Computed values

Within r2SCAN, CoTe2 in Pa-3 is found to have a log-log slope of magnetic moment versus volume of 1.51 and a bulk modulus of elasticity of 69.9 GPa.

Sr3LaPt2 in C2/m was studied in r2SCAN, where its shear modulus equals 13.0 GPa, its Young's modulus E equals 33.7 GPa, its Poisson's ratio (μ) equals 0.30, its mass density equals 6.06 g/cm³, its bulk modulus of elasticity equals 26.8 GPa and its universal anisotropy index A^U equals 0.87.

Within r2SCAN+U+rVV10, Mn2F7 in P-1 is found to have a magnetization M of 0.00 Bohr magnetons per atom.

Nb2Mn21B6 in Fm-3m was studied in r2SCAN, where its modulus of the boron nuclear quadrupole coupling e²Qq/h equals 0.453 MHz and its frequency of the uppermost B NQR line equals 0.229 MHz.

FePd5Au6 in Immm was studied in r2SCAN, where its magnitude of the Fe spin magnetic moment with spin-orbit coupling equals 3.56 Bohr magnetons and its total spin moment (SOC included) equals 4.05 μB per formula unit.

C12H10BrN3O2S in P-1 was studied in HSE06, where its theoretical band gap E_g equals 2.64 eV.

La3MgC in Pm-3m was studied in r2SCAN, where its per-atom electron population of the occupied La(5d) states equals 2.2, its occupied La 5d band centre relative to E_F equals -1.20 eV, its per-atom electron population of the occupied La(4f) states equals 0.2, its occupied La 4f band centre relative to E_F equals -1.06 eV, its per-atom electron population of the occupied C(2p) states equals 3.1 and its occupied C 2p band centre relative to E_F equals -1.62 eV.

Within r2SCAN, Ta4CoB in P4/mcc is found to have an orbital-resolved DOS at E_F for Ta 5d (eV⁻¹ per Ta atom) of 0.65, an orbital-resolved DOS at E_F for Co 3d (eV⁻¹ per Co atom) of 0.76 and an orbital-resolved DOS at E_F for B 2p (eV⁻¹ per B atom) of 0.10.

Y2Co3CuGe4 in P-4m2 was studied in r2SCAN, where its Drude plasma frequency equals 2.50 eV, its RMS Fermi velocity equals 2.73 ×10⁵ m/s, its figure of merit ρ_0λ equals 23.5 ×10⁻¹⁶ Ω m², its lowest Drude plasma frequency equals 1.75 eV, its ω_p,max equals 2.80 eV and its ρλ along the most favorable axis equals 19.5 ×10⁻¹⁶ Ω m².

Within HSE06, GaV2O6 in Cm is found to have a magnitude of the largest V magnetic moment within atomic spheres of 0.70 Bohr magnetons.

Within r2SCAN, LiCmO2 in P21/c is found to have a V/N of 12.1 Å^3/atom.

C18H20N2NiO4 in P-1 was studied in r2SCAN+rVV10 shifted to the HSE06 gap, where its principal refractive index at 589 nm (30° from b) equals 1.56, its refractive index at 32° from [001] at a wavelength of 589 nm equals 1.93 and its refractive index at 589 nm in a direction 37° from the a axis equals 2.19.